First-principles data

In$_{3}$GaSe$_{3}$S, ultrathin sheet, strained +1.2% along both in-plane axes by DFT-PBE => electron affinity (EA) 4.29 eV
Hf2S3Se, sheet, +0.75% uniaxial strain in its plane, at right angles to a shortest lattice vector by RPBE => electron affinity (EA) 4.96 eV
InTe, ultrathin sheet by DFT-PBEsol => electron affinity (EA) 3.87 eV
ZrSe$_{2}$, ultrathin sheet by DFT-HSE06 => electron affinity (EA) 4.95 eV
BiSbSTe$_{2}$, ultrathin sheet by PW91 => electron affinity (EA) 4.35 eV
PbI$_{2}$, ultrathin sheet, strained +2% along both in-plane axes by PBE0@PBE => electron affinity (EA) 3.39 eV
Sb2O2ClBr, sheet, +4.8% uniaxial strain in its plane, at right angles to a shortest lattice vector by DFT (LDA) => electron affinity (EA) 5.34 eV
HfZrS$_{2}$Se$_{2}$, ultrathin sheet, strained +1.5% along both in-plane axes by DFT-r2SCAN => electron affinity (EA) 5.14 eV
GaCl$_{3}$, ultrathin sheet, in the ScCl$_{3}$ lattice by PW91 => electron affinity (EA) 4.60 eV
Ba$_{2}$SnGeSe$_{4}$, ultrathin sheet, in the Ba$_{2}$SnGeS$_{4}$ lattice by vdW-DF-cx (remark: doubtful) => electron affinity (EA) 2.34 eV
SnSSe, ultrathin sheet by WC (remark: doubtful) => electron affinity (EA) 5.22 eV
Ga6TeSe3S2, sheet by DFT-PBEsol (remark: doubtful) => electron affinity (EA) 3.93 eV